DFT results

1. YCu7O12 (space group Im-3), neutral O interstitial, 40-atom cell, from the pure elements: SOGGA11 (remark: doubtful: it includes the strain energy of another functional's geometry) E_form 3.4 eV
2. CaGeTa (space group P4/nmm), C_{i}⁰, 24-atom cell, chemical potentials of the pure elements: BEEF-vdW (remark: doubtful: it includes the strain energy of another functional's geometry) E_form -0.4 eV
3. Ag8Ga4Sr (space group C2/m), v_{Ga}⁰, 26-atom cell, chemical potentials of the pure elements: r²SCAN E_form 0.8 eV
4. AsSc2Se (space group P4/mmm), As_{Se}⁰, 32-atom cell, chemical potentials of the pure elements: GGA-PBEsol E_form 0.5 eV
5. Hf5S6Se2Te2 (space group Cm), v_{Te}⁰ (site 1 of 2), 30-atom cell, chemical potentials of the pure elements: HSE06+D3(BJ) (remark: doubtful: it includes the strain energy of another functional's geometry) E_form 3.6 eV
6. HfCo4Ag (space group F-43m), neutral Ag-on-Hf antisite, 24-atom cell, from the pure elements: MACE-MPA-0 (machine-learned potential) E_form 2.9 eV
7. GeIrMgRu (space group F-43m), Ir_{Ru}⁰, 32-atom cell, chemical potentials of the pure elements: PET-OMAD-S (machine-learned potential) E_form -0.3 eV
8. F6Na2Ti (space group P-31m), Na_{i}⁰, 27-atom cell, chemical potentials of the pure elements: GGA-PBEsol E_form -0.9 eV
9. AuLa2Pt4Sn3 (space group P-4m2), H_{i}⁰, 30-atom cell, chemical potentials of the pure elements: SevenNet-0 (machine-learned potential) (remark: doubtful: it relaxed to a cell whose proportions differ from the given one's by over 8%) E_form 0.1 eV
10. MgHfTi2C (space group P4/mmm), neutral Hf vacancy, 30-atom cell, from the pure elements: PET-MAD-S 1.6 (machine-learned potential) E_form 3.3 eV
11. BiCdSb (space group P1), Bi_{Cd}⁰ (site 2 of 2), 36-atom cell, chemical potentials of the pure elements: r2SCAN-L (remark: doubtful: it includes the strain energy of another functional's geometry) E_form 0.2 eV
12. Na2LiIrCl6 (space group R3), neutral Cu interstitial, 40-atom cell, from the pure elements: GGA-PBEsol E_form 2.0 eV
13. Ag2S2SnTe2Zn (space group Fmm2), Ne_{i}⁰, 32-atom cell, chemical potentials of the pure elements: GGA-PBEsol E_form 1.0 eV
14. Ta6Ga5 (space group P63/mmc), neutral Ta vacancy (11-fold site), 44-atom cell, Ta-rich: r²SCAN E_form 2.5 eV
15. In2LiPt (space group Fm-3m), v_{Pt}⁰, 32-atom cell, chemical potentials of the pure elements: DFT-LDA (remark: doubtful: it includes the strain energy of another functional's geometry) E_form 2.3 eV
16. ordered CdSe0.25Te0.75 (space group Pc), v_{Cd}⁰ (site 1 of 4), 32-atom cell, chemical potentials of the pure elements: SevenNet-l3i5+D3(BJ) (machine-learned potential) E_form 1.5 eV
17. In3Ga3AsSb5 (space group Cm), neutral As-on-Ga antisite (next to 1 As and 3 Sb), 36-atom cell, from the pure elements: HSE (remark: doubtful: it includes the strain energy of another functional's geometry) E_form 1.7 eV
18. RbLiCd3O4 (space group Cm), neutral O vacancy (site 1 of 4), 27-atom cell, from the pure elements: GGA-PBEsol E_form 2.8 eV
19. Cd4SSe2Te (space group R3m), neutral F interstitial, 48-atom cell, from the pure elements: HSE (remark: doubtful: it includes the strain energy of another functional's geometry) E_form -1.5 eV
20. CoLaZn (space group P31m), Ar_{i}⁰, 27-atom cell, chemical potentials of the pure elements: PET-OMAD-S (machine-learned potential) E_form 2.0 eV
21. BaZnO2 (space group Cmcm), neutral Ba vacancy, 32-atom cell, from the pure elements: HSE (remark: doubtful: it includes the strain energy of another functional's geometry) E_form 8.4 eV
22. P2Ru2Sr (space group I4/mmm), Ru_{P}⁰, 25-atom cell, chemical potentials of the pure elements: HSE (remark: doubtful: it includes the strain energy of another functional's geometry) E_form 4.8 eV
23. Al2CeGe2 (space group P-3m1), v_{Ce}⁰, 30-atom cell, chemical potentials of the pure elements: r²SCAN (remark: doubtful: the cell isn't fully relaxed) E_form 2.3 eV
24. Y3Zn4Ga4 (space group C2/m), neutral O interstitial, 33-atom cell, from the pure elements: HSE (remark: doubtful: it includes the strain energy of another functional's geometry) E_form -3.2 eV
25. BeO (space group P6_3/m), O_{i}⁰, supercell of 36 atoms, under beryllium-rich conditions: PET-OMat-S (machine-learned potential) E_form 7.7 eV
26. Pt2Pd8Sn (space group P-1), neutral Sn-on-Pt antisite, 33-atom cell, from the pure elements: r²SCAN E_form -1.8 eV
27. Au3Ga6Sr2 (space group P31m), Ga_{i}⁰, 33-atom cell, chemical potentials of the pure elements: r²SCAN E_form 0.9 eV
28. Sr5Pb3F (space group Fmmm), neutral Sr vacancy (4-fold site), 36-atom cell, from the pure elements: DFT-LDA (remark: doubtful: it includes the strain energy of another functional's geometry) E_form 2.7 eV
29. Al3CrGe2La3 (space group P31m), v_{Ge}⁰, 27-atom cell, chemical potentials of the pure elements: SevenNet-0 (machine-learned potential) E_form 1.6 eV
30. MgPb3S2Se2 (space group Pmm2), v_{Pb}⁰ (site 1 of 3), 32-atom cell, chemical potentials of the pure elements: HSE (remark: doubtful: it includes the strain energy of another functional's geometry) E_form 2.6 eV
31. Chevrel-phase Mo6S8Y, v_{S}⁰ (next to 3 Mo and 1 Y), 30-atom cell, chemical potentials of the pure elements: r²SCAN E_form 3.5 eV
32. Al8Cu4Zr (space group Immm), v_{Al}⁰ (14-fold site), 26-atom cell, chemical potentials of the pure elements: GGA-PBEsol E_form 0.7 eV